Relaxed structures from a DFT study of these cases:
- a regular Ge-Ge bond with added 2 F near the interface of nitrided GeO2 on Ge(001)
- a regular Ge-Ge bond near the interface of nitrided GeO2 on Ge(001)

They can include metastable forms and reference structures, such as a clean host or a free molecule. Learned potentials proposed many of the starting structures, and made any amorphous part.

A periodic cell (F2Ge125H4N8O56, charge +2), relaxed in HSE06:
195
Lattice="11.3532 0 0 0 11.3532 0 0.4159 -0.037 28.0251" pbc="T T T"
O 5.605 0.066 0.12
O 5.63 5.452 0.19
Ge 9.827 4.842 0.466
Ge 6.92 6.531 0.743
Ge 4.56 10.088 0.736
Ge 1.24 0.869 0.825
Ge 10.662 10.577 0.913
Ge 4.436 4.369 0.957
Ge 1.419 7.018 0.991
Ge 7.485 1.679 1.173
F 11.282 3.925 1.24
F 8.829 2.886 1.468
Ge 5.888 8.47 2.014
Ge 0.102 8.65 2.219
Ge 2.99 11.233 2.244
Ge 8.807 11.334 2.305
Ge 5.732 2.818 2.373
Ge 2.923 5.618 2.357
Ge 8.516 5.678 2.393
Ge 0.452 2.538 2.461
Ge 4.433 7.133 3.602
Ge 10.085 7.131 3.639
Ge 7.327 9.819 3.562
Ge 4.36 1.327 3.71
Ge 1.624 9.849 3.739
Ge 10.084 1.412 3.805
Ge 1.666 4.156 3.825
Ge 7.213 4.17 3.805
Ge 5.879 11.253 5.018
Ge 0.147 5.638 5.067
Ge 5.821 5.704 5.098
Ge 3.056 8.468 5.134
Ge 8.68 8.489 5.119
Ge 0.21 11.316 5.133
Ge 3.054 2.747 5.23
Ge 8.682 2.817 5.209
Ge 7.258 1.329 6.517
Ge 1.608 7.023 6.503
Ge 7.248 7.091 6.54
Ge 4.466 9.904 6.526
Ge 10.125 9.907 6.534
Ge 1.579 1.364 6.603
Ge 4.458 4.245 6.555
Ge 10.102 4.267 6.561
Ge 5.87 2.793 7.928
Ge 8.681 5.685 7.948
Ge 0.2 8.465 7.914
Ge 0.159 2.822 7.976
Ge 3.01 5.633 7.969
Ge 5.845 8.494 7.979
Ge 3.034 11.301 7.956
Ge 8.699 11.319 7.957
Ge 4.433 1.393 9.347
Ge 7.269 4.243 9.332
Ge 10.086 1.41 9.405
Ge 1.593 4.221 9.392
Ge 4.42 7.066 9.405
Ge 10.124 7.088 9.354
Ge 1.623 9.858 9.359
Ge 7.283 9.912 9.373
Ge 0.194 11.286 10.742
Ge 5.856 -0.008 10.756
Ge 3.021 2.789 10.778
Ge 8.654 2.88 10.79
Ge 5.863 5.63 10.785
Ge 0.186 5.678 10.775
Ge 8.703 8.493 10.769
Ge 3.014 8.48 10.852
Ge 1.621 1.324 12.164
Ge 7.192 1.472 12.173
Ge 4.438 4.204 12.196
Ge 10.075 4.326 12.189
Ge 7.297 7.072 12.188
Ge 4.49 9.929 12.216
Ge 10.129 9.889 12.184
Ge 1.58 7.045 12.27
Ge 8.677 0.055 13.445
Ge 11.48 2.783 13.423
Ge 3.051 5.59 13.627
Ge 5.915 8.489 13.618
Ge 3.086 11.334 13.648
Ge 5.769 2.804 13.712
Ge 8.702 5.759 13.7
Ge 11.471 8.45 13.684
Ge 10.05 1.454 14.87
Ge 1.52 4.093 14.864
Ge 7.348 10.037 14.92
Ge 7.282 4.244 15.006
Ge 4.492 7.053 15.015
Ge 1.638 9.884 14.974
Ge 4.373 1.383 15.255
Ge 9.987 7.215 15.305
Ge 11.564 0.08 16.154
Ge 0.337 5.697 16.235
Ge 2.755 8.139 16.324
Ge 8.728 2.865 16.351
Ge 6.05 5.797 16.433
Ge 2.508 2.549 16.52
O 1.702 6.756 16.514
Ge 9.04 9.275 16.522
Ge 5.965 11.29 16.5
O 7.3 6.962 16.984
N 1.233 1.308 17.183
H 9.66 3.708 17.217
N 10.452 10.314 17.176
O 4.939 10.209 17.464
Ge 7.222 1.609 17.782
O 11.531 4.778 17.77
O 5.686 2.481 18.043
N 2.934 3.611 18.023
O 5.347 5.252 17.956
O 3.132 8.281 18.031
N 8.072 9.403 18.128
Ge 7.31 7.798 18.539
Ge 4.674 3.78 18.597
Ge 4.508 9.055 18.703
Ge 1.534 0.655 18.842
Ge 1.536 4.468 18.85
Ge 11.081 9.644 18.778
O 1.353 10.266 18.824
O 11.158 7.902 18.863
O 5.693 7.872 19.127
O 3.176 0.971 19.313
N 8.165 1.163 19.342
Ge 8.422 10.654 19.489
O 1.851 6.019 19.582
O 8.265 6.946 19.688
O 8.496 4.087 19.886
O 0.397 1.006 20.108
Ge 0.454 6.9 20.143
O 10.025 10.233 20.05
O 0.934 3.645 20.258
O 4.815 3.799 20.343
O 4.132 9.731 20.253
Ge 3.895 0.032 20.599
Ge 8.429 2.483 20.647
Ge 8.835 5.638 20.641
O 7.228 10.129 20.636
O 10.547 5.897 20.844
O 5.376 0.893 20.863
Ge 11.609 2.359 21.174
Ge 5.374 2.548 21.428
O 1.114 7.909 21.401
O 9.91 2.424 21.599
O 7.082 2.701 21.801
O 2.888 0.106 22.01
O 8.03 5.745 22.217
Ge 7.304 10.073 22.364
O 1.208 2.265 22.656
O 4.179 2.605 22.73
O 8.199 8.585 22.666
O 8.372 -0.003 22.982
Ge 2.778 1.56 22.963
O 5.676 7.426 22.956
Ge 1.504 7.481 23.02
H 5.931 10.153 22.982
Ge 7.397 7.12 23.082
O 1.615 5.72 23.278
O 3.024 8.168 23.532
O 11.549 8.245 23.922
Ge 4.452 7.396 24.185
H 7.732 3.925 24.412
O 2.954 0.954 24.595
O 4.163 5.714 24.571
Ge 8.626 0.079 24.7
Ge 2.516 5.176 24.698
O 7.583 6.89 24.806
Ge 11.062 9.413 25.114
O 0.475 10.981 25.098
O 9.474 1.528 25.207
O 2.59 3.516 25.222
O 9.397 9.928 25.184
O 10.271 5.987 25.343
O 6.993 0.049 25.389
N 8.053 4.104 25.356
Ge 8.555 5.788 25.689
O 4.848 8.223 25.687
Ge 2.021 0.059 25.757
O 1.763 6.21 25.9
O 4.983 1.91 26.152
O 2.583 9.827 26.186
Ge 8.875 2.798 26.269
Ge 11.515 6.702 26.291
Ge 3.387 2.576 26.508
O 11.305 8.41 26.552
Ge 6.353 0.998 26.702
Ge 3.834 8.883 26.954
N 2.199 1.273 27.113
O 10.143 3.698 27.13
N 7.721 1.966 27.408
O 8.537 6.247 27.414
H 10.484 10.305 27.561
O 3.678 3.706 27.815
O 3.007 7.612 27.876
O 11.543 6.106 28.01

A periodic cell (F2Ge125H4N8O56, charge +1, net moment 1 μB), relaxed in HSE06:
195
Lattice="11.3532 0 0 0 11.3532 0 0.4159 -0.037 28.0251" pbc="T T T"
O 11.155 6.146 0.018
O 5.576 0.041 0.115
O 5.651 5.464 0.205
Ge 9.993 4.701 0.555
Ge 1.205 0.903 0.734
Ge 6.916 6.581 0.766
Ge 4.532 10.072 0.772
Ge 10.649 10.555 0.904
Ge 4.447 4.378 0.95
Ge 1.414 7.014 0.988
Ge 7.496 1.658 1.205
F 0.077 3.88 1.2
F 8.86 2.867 1.458
Ge 5.87 8.464 2.059
Ge 0.094 8.641 2.22
Ge 2.922 11.262 2.217
Ge 8.548 5.659 2.341
Ge 8.813 11.307 2.321
Ge 5.727 2.813 2.372
Ge 2.908 5.607 2.353
Ge 0.626 2.302 2.66
Ge 4.403 7.128 3.613
Ge 10.078 7.123 3.631
Ge 7.308 9.826 3.582
Ge 4.322 1.327 3.693
Ge 1.601 9.862 3.736
Ge 10.059 1.396 3.832
Ge 1.624 4.176 3.831
Ge 7.212 4.187 3.781
Ge 5.854 11.268 5.013
Ge 0.131 5.657 5.078
Ge 5.81 5.704 5.087
Ge 3.023 8.467 5.129
Ge 8.669 8.482 5.113
Ge 0.179 11.303 5.145
Ge 3.035 2.768 5.217
Ge 8.648 2.82 5.202
Ge 7.237 1.331 6.518
Ge 4.457 4.237 6.549
Ge 10.088 4.259 6.549
Ge 1.592 7.028 6.517
Ge 7.238 7.086 6.531
Ge 4.449 9.899 6.512
Ge 10.118 9.884 6.545
Ge 1.569 1.362 6.582
Ge 5.858 2.791 7.932
Ge 8.67 5.677 7.937
Ge 0.187 8.455 7.931
Ge 3.019 11.299 7.939
Ge 8.687 11.312 7.944
Ge 0.148 2.814 7.961
Ge 3.005 5.629 7.959
Ge 5.833 8.492 7.965
Ge 4.416 1.387 9.335
Ge 7.261 4.241 9.325
Ge 10.077 1.403 9.392
Ge 1.582 4.215 9.376
Ge 4.411 7.064 9.393
Ge 10.107 7.075 9.351
Ge 1.612 9.862 9.352
Ge 7.271 9.909 9.361
Ge 5.844 -0.011 10.74
Ge 0.184 11.286 10.734
Ge 3.007 2.782 10.765
Ge 8.646 2.876 10.777
Ge 5.854 5.628 10.774
Ge 0.174 5.669 10.76
Ge 3.005 8.479 10.837
Ge 8.692 8.489 10.759
Ge 1.613 1.32 12.156
Ge 7.183 1.468 12.155
Ge 4.43 4.194 12.178
Ge 10.068 4.319 12.175
Ge 1.566 7.043 12.246
Ge 7.287 7.069 12.175
Ge 4.483 9.925 12.2
Ge 10.124 9.884 12.171
Ge 8.669 0.051 13.423
Ge 11.474 2.781 13.41
Ge 3.035 5.584 13.594
Ge 5.907 8.487 13.602
Ge 3.082 11.328 13.634
Ge 5.763 2.797 13.698
Ge 8.695 5.755 13.682
Ge 11.468 8.446 13.673
Ge 10.042 1.449 14.846
Ge 1.515 4.095 14.845
Ge 7.343 10.035 14.899
Ge 7.279 4.238 14.988
Ge 4.47 7.046 14.975
Ge 1.64 9.878 14.966
Ge 4.369 1.373 15.243
Ge 9.98 7.211 15.286
Ge 11.56 0.079 16.128
Ge 0.333 5.7 16.216
Ge 8.726 2.857 16.33
Ge 2.761 8.13 16.316
Ge 6.027 5.799 16.386
Ge 2.505 2.549 16.495
O 1.688 6.765 16.514
Ge 9.038 9.276 16.498
Ge 5.963 11.276 16.485
O 7.236 7.02 16.906
N 10.454 10.308 17.149
N 1.22 1.316 17.157
H 9.659 3.695 17.199
O 4.971 10.149 17.433
O 11.529 4.778 17.747
Ge 7.227 1.597 17.76
O 5.338 5.266 17.922
O 5.704 2.5 18.006
N 2.936 3.606 18.002
O 3.175 8.227 18.021
N 8.076 9.404 18.109
Ge 7.321 7.791 18.491
Ge 4.68 3.787 18.563
Ge 4.539 9.02 18.695
Ge 11.098 9.633 18.742
Ge 1.563 0.637 18.796
Ge 1.533 4.461 18.825
O 11.186 7.894 18.843
O 1.374 10.249 18.758
O 3.227 0.932 19.2
O 5.738 7.863 19.168
N 8.187 1.15 19.309
O 8.361 6.869 19.5
Ge 8.44 10.644 19.472
O 1.856 6.001 19.574
O 8.561 4.06 19.85
O 10.052 10.228 20.019
O 0.475 0.966 20.109
Ge 0.469 6.899 20.135
O 0.894 3.63 20.209
O 4.156 9.726 20.228
O 4.832 3.805 20.307
Ge 3.928 0.037 20.527
Ge 8.466 2.464 20.617
Ge 8.853 5.631 20.582
O 7.27 10.133 20.646
O 5.405 0.902 20.787
O 10.552 5.922 20.856
Ge 11.64 2.33 21.154
Ge 5.409 2.549 21.378
O 1.148 7.912 21.377
O 9.94 2.362 21.571
O 7.112 2.69 21.751
O 2.893 0.141 21.908
O 7.953 5.766 22.09
Ge 7.346 10.076 22.378
O 1.252 2.282 22.628
O 4.226 2.599 22.685
O 8.202 8.564 22.664
Ge 2.82 1.559 22.917
O 5.641 7.455 22.91
O 8.421 -0.011 22.996
Ge 7.357 7.103 23.03
Ge 1.505 7.488 23.009
H 5.967 10.178 22.981
O 1.635 5.724 23.236
O 3.01 8.183 23.55
O 11.531 8.252 23.877
Ge 4.452 7.414 24.18
O 3.042 0.877 24.503
O 4.161 5.73 24.559
Ge 8.662 0.098 24.719
Ge 2.52 5.158 24.66
O 7.481 6.82 24.74
O 2.668 3.485 25.134
H 7.116 4.014 25.111
Ge 11.103 9.412 25.104
O 0.53 10.973 25.055
O 9.465 1.577 25.212
O 9.445 9.95 25.199
O 7.024 0.026 25.392
O 10.198 6.017 25.402
N 8.026 4.168 25.519
Ge 2.088 0.05 25.698
O 4.862 8.22 25.685
Ge 8.483 5.877 25.768
O 1.704 6.104 25.88
O 5.06 1.942 26.12
O 2.623 9.823 26.168
Ge 8.879 2.816 26.329
Ge 11.496 6.676 26.321
Ge 3.446 2.587 26.47
O 11.376 8.4 26.529
Ge 6.375 0.962 26.712
N 2.264 1.281 27.027
Ge 3.842 8.861 26.966
O 10.2 3.69 27.126
N 7.751 1.906 27.432
O 8.409 6.61 27.372
H 10.399 10.224 27.592
O 3.726 3.745 27.75
O 2.964 7.57 27.812

A periodic cell (F2Ge125H4N8O56), relaxed in HSE06:
195
Lattice="11.3532 0 0 0 11.3532 0 0.4159 -0.037 28.0251" pbc="T T T"
O 5.566 0.068 0.191
O 5.683 5.43 0.29
O 0.03 6.827 0.412
Ge 10.341 3.969 0.634
Ge 6.943 6.611 0.751
Ge 1.212 0.928 0.922
Ge 4.553 10.08 0.852
Ge 10.721 10.565 1.034
Ge 4.453 4.405 1.057
Ge 7.298 1.548 1.164
Ge 1.586 7.276 1.179
F 8.536 2.877 1.489
Ge 8.82 5.582 2.011
Ge 5.882 8.434 2.123
Ge 0.211 2.698 2.289
Ge 2.986 11.293 2.305
Ge 8.784 11.331 2.31
Ge 2.929 5.683 2.418
Ge 5.726 2.847 2.453
Ge 0.26 8.801 2.469
Ge 10.115 7.121 3.546
Ge 7.346 4.31 3.644
Ge 7.319 9.833 3.6
Ge 1.566 4.16 3.727
Ge 4.43 7.146 3.695
Ge 4.347 1.371 3.768
Ge 10.086 1.443 3.784
Ge 1.691 10.02 3.939
Ge 0.142 5.669 5.035
Ge 5.88 11.284 5.045
Ge 8.677 2.886 5.138
Ge 5.896 5.717 5.065
Ge 8.706 8.46 5.075
Ge 0.177 0.073 5.213
Ge 2.976 2.807 5.192
Ge 3.08 8.51 5.215
Ge 7.273 1.391 6.485
Ge 4.463 4.268 6.489
Ge 10.108 4.292 6.536
Ge 1.593 7.042 6.502
Ge 7.272 7.111 6.537
Ge 10.122 9.909 6.515
Ge 1.57 1.445 6.649
Ge 4.499 9.935 6.576
Ge 8.7 -0.009 7.923
Ge 5.852 2.817 7.896
Ge 3.029 5.655 7.936
Ge 8.693 5.699 7.936
Ge 0.193 8.482 7.912
Ge 0.149 2.884 8.001
Ge 5.879 8.511 7.994
Ge 3.031 11.338 7.958
Ge 4.438 1.417 9.34
Ge 7.263 4.259 9.303
Ge 10.122 7.102 9.348
Ge 1.622 9.88 9.346
Ge 10.087 1.425 9.39
Ge 1.61 4.262 9.388
Ge 4.428 7.08 9.388
Ge 7.305 9.945 9.371
Ge 5.859 0.009 10.745
Ge 0.194 11.303 10.731
Ge 3.023 2.807 10.767
Ge 8.642 2.888 10.766
Ge 5.866 5.64 10.767
Ge 0.188 5.703 10.766
Ge 3.017 8.494 10.831
Ge 8.715 8.514 10.766
Ge 1.624 1.338 12.152
Ge 7.194 1.483 12.162
Ge 4.448 4.208 12.18
Ge 10.074 4.331 12.163
Ge 1.576 7.066 12.249
Ge 7.296 7.085 12.167
Ge 4.494 9.936 12.197
Ge 10.143 9.903 12.182
Ge 8.677 0.064 13.432
Ge 11.475 2.789 13.412
Ge 3.09 -0.016 13.63
Ge 3.038 5.591 13.582
Ge 5.911 8.489 13.604
Ge 5.772 2.804 13.705
Ge 8.698 5.761 13.673
Ge 11.487 8.464 13.681
Ge 1.534 4.094 14.843
Ge 10.052 1.454 14.863
Ge 7.357 10.029 14.899
Ge 7.286 4.244 14.991
Ge 4.463 7.038 14.969
Ge 1.662 9.888 14.977
Ge 4.383 1.367 15.245
Ge 9.997 7.203 15.269
Ge 11.571 0.073 16.143
Ge 0.354 5.705 16.207
Ge 8.73 2.869 16.341
Ge 2.78 8.136 16.329
Ge 6.003 5.782 16.384
Ge 2.516 2.535 16.498
O 1.673 6.801 16.545
Ge 9.064 9.256 16.482
Ge 5.982 11.271 16.493
O 7.171 7.053 16.859
N 1.234 1.305 17.175
H 9.66 3.711 17.207
N 10.473 10.286 17.155
O 4.996 10.176 17.485
O 11.532 4.769 17.724
Ge 7.23 1.601 17.764
O 5.344 5.24 17.935
O 5.7 2.478 18.049
N 2.932 3.584 18.009
O 3.224 8.219 18.027
N 8.1 9.372 18.081
Ge 7.334 7.766 18.464
Ge 4.67 3.769 18.59
Ge 4.574 9.019 18.725
Ge 1.564 0.625 18.818
Ge 1.515 4.428 18.819
Ge 11.101 9.616 18.762
O 1.377 10.237 18.767
O 11.235 7.886 18.897
O 5.772 7.854 19.194
O 3.212 0.927 19.276
N 8.185 1.128 19.302
O 8.421 6.752 19.326
Ge 8.422 10.623 19.441
O 1.877 5.948 19.577
O 8.626 4 19.81
O 10.023 10.205 20.02
O 0.465 0.924 20.128
O 0.796 3.592 20.159
Ge 0.527 6.88 20.178
O 4.767 3.768 20.337
O 4.139 9.703 20.257
Ge 8.893 5.592 20.507
O 7.159 10.105 20.509
Ge 3.904 0.01 20.595
Ge 8.449 2.435 20.62
O 5.382 0.873 20.858
O 10.571 5.93 20.862
Ge 11.606 2.3 21.154
Ge 5.373 2.531 21.422
O 1.287 7.83 21.412
O 9.912 2.297 21.59
O 7.084 2.718 21.722
O 2.889 0.093 21.995
O 7.934 5.725 21.959
Ge 7.169 9.975 22.24
O 8.163 8.546 22.447
O 1.235 2.283 22.61
O 4.194 2.56 22.739
H 5.77 9.902 22.801
O 8.079 -0.007 22.88
Ge 2.774 1.533 22.977
Ge 7.616 7.03 23.066
Ge 1.599 7.507 23.083
O 5.898 7.188 23.306
O 1.625 5.755 23.413
O 3.19 8.107 23.518
O 11.662 8.481 23.761
Ge 4.529 7.341 24.35
O 8.554 6.816 24.497
Ge 8.423 0.093 24.589
O 2.857 0.927 24.598
O 4.133 5.705 24.806
Ge 2.456 5.228 24.891
O 9.326 9.99 24.943
O 9.133 1.629 25.006
Ge 10.982 9.449 25.029
O 2.537 3.542 25.328
O 0.39 11.013 25.262
O 6.837 11.269 25.375
Ge 1.977 0.058 25.831
O 4.918 8.289 25.766
N 7.992 4.255 25.873
H 6.987 4.183 25.964
Ge 8.621 5.932 25.975
O 1.729 6.393 25.967
O 4.9 1.862 26.135
O 2.592 9.822 26.197
O 10.314 5.653 26.326
Ge 8.81 2.713 26.371
O 11.033 8.398 26.41
Ge 3.346 2.591 26.604
Ge 6.244 0.904 26.685
Ge 11.576 6.773 26.719
Ge 3.882 8.96 27.017
N 2.211 1.253 27.189
O 7.926 7.024 27.161
O 10.28 2.927 27.265
N 7.609 1.825 27.393
H 10.677 10.05 27.699
O 3.776 3.707 27.861
F 0.933 4.385 27.86
O 3.162 7.657 27.943

A periodic cell (F2Ge125H4N8O56), relaxed in HSE06:
195
Lattice="11.3532 0 0 0 11.3532 0 0.4159 -0.037 28.0251" pbc="T T T"
O 5.581 0.106 0.151
O 5.651 5.473 0.243
O 11.329 6.099 0.237
Ge 6.966 6.561 0.747
Ge 1.177 0.981 0.813
Ge 4.547 10.123 0.771
Ge 10.159 4.462 0.915
Ge 10.654 10.619 0.926
Ge 4.448 4.399 0.985
Ge 1.44 7.065 1.063
Ge 7.4 1.627 1.181
F 8.65 2.951 1.54
Ge 5.904 8.489 2.022
Ge 0.242 2.856 2.135
Ge 2.941 11.32 2.224
Ge 8.812 0.028 2.331
Ge 0.123 8.716 2.257
Ge 5.722 2.851 2.407
Ge 2.943 5.676 2.387
Ge 8.615 5.709 2.352
Ge 4.445 7.192 3.617
Ge 7.313 9.871 3.57
Ge 4.318 1.377 3.711
Ge 10.135 1.551 3.703
Ge 1.571 4.191 3.716
Ge 10.058 7.213 3.651
Ge 7.228 4.267 3.772
Ge 1.622 9.933 3.751
Ge 0.129 5.696 5.031
Ge 5.854 11.306 5.008
Ge 0.185 0.067 5.085
Ge 5.815 5.748 5.092
Ge 3.044 8.524 5.127
Ge 8.663 8.553 5.13
Ge 2.967 2.811 5.168
Ge 8.681 2.873 5.153
Ge 7.255 1.386 6.477
Ge 4.41 4.287 6.502
Ge 10.092 4.311 6.529
Ge 1.588 7.069 6.478
Ge 7.239 7.132 6.536
Ge 4.458 9.945 6.52
Ge 10.115 9.99 6.502
Ge 1.555 1.417 6.587
Ge 3.015 -0.009 7.932
Ge 8.68 0.018 7.935
Ge 5.837 2.835 7.877
Ge 2.988 5.674 7.942
Ge 8.672 5.717 7.928
Ge 0.179 8.519 7.878
Ge 0.136 2.868 7.959
Ge 5.833 8.529 7.971
Ge 4.423 1.426 9.318
Ge 7.245 4.271 9.296
Ge 10.111 7.127 9.324
Ge 1.608 9.894 9.333
Ge 10.069 1.448 9.388
Ge 1.578 4.257 9.37
Ge 4.403 7.094 9.384
Ge 7.277 9.948 9.355
Ge 5.84 0.019 10.732
Ge 0.165 5.709 10.749
Ge 0.176 11.313 10.721
Ge 3.007 2.813 10.751
Ge 8.625 2.906 10.767
Ge 5.846 5.652 10.76
Ge 2.994 8.506 10.828
Ge 8.692 8.519 10.752
Ge 1.609 1.345 12.141
Ge 7.179 1.487 12.156
Ge 4.43 4.213 12.173
Ge 10.057 4.346 12.164
Ge 1.559 7.066 12.243
Ge 7.283 7.087 12.164
Ge 4.478 9.946 12.192
Ge 10.123 9.907 12.169
Ge 8.664 0.065 13.427
Ge 11.462 2.797 13.405
Ge 3.072 -0.007 13.625
Ge 3.027 5.596 13.585
Ge 5.9 8.498 13.597
Ge 5.755 2.807 13.7
Ge 8.68 5.764 13.681
Ge 11.462 8.463 13.674
Ge 1.516 4.098 14.844
Ge 10.041 1.455 14.856
Ge 7.345 10.035 14.902
Ge 7.274 4.235 14.996
Ge 4.466 7.044 14.971
Ge 1.642 9.889 14.964
Ge 4.363 1.375 15.244
Ge 9.973 7.211 15.28
Ge 11.555 0.071 16.14
Ge 0.331 5.703 16.21
Ge 8.715 2.85 16.348
Ge 2.763 8.137 16.311
Ge 6.009 5.784 16.392
Ge 2.498 2.543 16.504
O 1.662 6.795 16.509
Ge 9.034 9.261 16.506
Ge 5.956 11.268 16.485
O 7.211 7.014 16.898
N 1.217 1.307 17.17
H 9.646 3.695 17.212
N 10.459 10.282 17.155
O 4.973 10.136 17.437
O 11.53 4.772 17.733
Ge 7.219 1.571 17.778
O 5.328 5.24 17.93
O 5.696 2.479 18.012
N 2.926 3.591 18.017
O 3.183 8.211 18.015
N 8.082 9.367 18.121
Ge 7.319 7.756 18.496
Ge 4.672 3.762 18.584
Ge 4.542 9.004 18.701
O 1.374 10.23 18.748
Ge 1.562 0.619 18.808
Ge 1.513 4.442 18.833
Ge 11.099 9.61 18.757
O 11.198 7.876 18.897
O 3.222 0.91 19.227
O 5.734 7.839 19.17
N 8.157 1.096 19.329
O 8.357 6.783 19.455
Ge 8.424 10.594 19.502
O 1.843 5.967 19.602
O 8.566 3.989 19.827
O 10.05 10.211 20.027
O 0.477 0.923 20.126
O 0.824 3.586 20.174
Ge 0.467 6.87 20.193
O 4.142 9.7 20.232
O 4.822 3.762 20.327
Ge 3.915 0.008 20.558
Ge 8.447 2.414 20.63
Ge 8.843 5.565 20.566
O 7.271 10.026 20.662
O 5.398 0.865 20.806
O 10.535 5.878 20.859
Ge 11.619 2.293 21.16
Ge 5.393 2.507 21.411
O 1.158 7.838 21.456
O 9.922 2.305 21.579
O 7.1 2.653 21.767
O 2.881 0.102 21.938
O 7.925 5.632 22.053
Ge 7.344 9.894 22.399
O 1.243 2.27 22.619
O 4.203 2.549 22.708
O 8.214 8.388 22.659
Ge 2.789 1.518 22.954
O 5.69 7.32 23.008
H 5.95 9.976 22.971
O 8.393 11.158 23.022
Ge 7.402 6.925 23.107
Ge 1.513 7.451 23.105
O 1.602 5.689 23.363
O 3.061 8.1 23.584
O 11.578 8.305 23.92
Ge 4.482 7.321 24.255
O 2.941 0.853 24.544
H 7.978 3.728 24.595
O 4.158 5.646 24.633
Ge 8.636 11.319 24.748
Ge 2.509 5.115 24.771
O 7.603 6.522 24.758
O 9.365 1.487 25.073
O 2.632 3.431 25.211
Ge 11.089 9.324 25.239
O 0.463 10.919 25.23
O 9.413 9.815 25.273
O 6.993 11.268 25.44
N 8.341 3.933 25.515
O 10.313 6.098 25.454
O 4.891 8.152 25.746
Ge 2.039 0.021 25.78
Ge 8.648 5.65 25.858
O 1.765 6.044 26.036
O 5.015 1.865 26.099
O 2.674 9.801 26.132
Ge 3.449 2.543 26.528
Ge 9.175 2.615 26.486
Ge 11.552 6.585 26.53
Ge 6.398 0.977 26.688
O 11.457 8.334 26.658
Ge 3.87 8.868 26.987
N 2.277 1.235 27.117
O 9.989 4.119 27.333
O 8.376 6.605 27.326
F 10.44 1.672 27.396
N 7.734 1.92 27.435
H 10.464 10.235 27.61
O 3.728 3.693 27.818
O 3.003 7.62 27.891
